Computed values

Crystal	Case	Functional	Remark	Interlayer shear mode frequency in the rigid-layer approximation [1/cm]	Rigid-layer breathing mode frequency [1/cm]
2L MgBr2 (parallel, AbC AbC)	sites lettered from the bottom, anions in capitals	rev-vdW-DF2	not checked against measurements	15.0	31.4
parallel bilayer of Bi2Te3 in AbCaB CaBcA stacking	sites lettered from the bottom, anions in capitals	optB86b-vdW	not checked against measurements	14.8	18.4